amorphous In-Ga-Zn-O (In:Ga:Zn = 3:1:1), In atom (with a share of the trapped electrons; neighbours O at 2.13, 2.13, 2.28 and 2.31 Å; nearest metal In at 2.91 Å; 1.91 Å from the defect) at an O vacancy with one H 3.4 Å away (charge -1; as H on metal; the missing O was bonded to 2 In, 1 Ga and 1 Zn; the metals nearest to the vacant site are In at 1.9 Å, In at 1.9 Å, In at 2.5 Å, Zn at 2.5 Å and Ga at 3.3 Å) | r2SCAN (remark: such values missed their lab check, which had only other elements; a learned potential made the glass; metals trap two of the electrons, and in HSE06 such forms are almost never as stable as charge +1) | ¹¹⁵In C_Q -317 MHz | electric field gradient asymmetry parameter 0.55
amorphous indium-gallium oxide (2:1 In:Ga), Ga atom (neighbours O at 1.84, 1.89, 1.99, 2.02, 2.11 and 2.24 Å; nearest metal Ga at 2.90 Å; 2.59 Å from the defect) at interstitial H (charge +1; as a hydroxyl; nearest metals Ga at 2.6 Å, In at 2.7 Å, In at 2.8 Å, In at 2.8 Å and Ga at 3.1 Å) | HSE06 ΔSCF on r²SCAN geometries (remark: not checked against measurements; a learned potential made the glass; without the cell's charged background, about 0.2 eV higher per unit of positive charge) | E_B(Ga 2p) − ⟨E_B(Ga 2p, defect-free film)⟩ 0.19 eV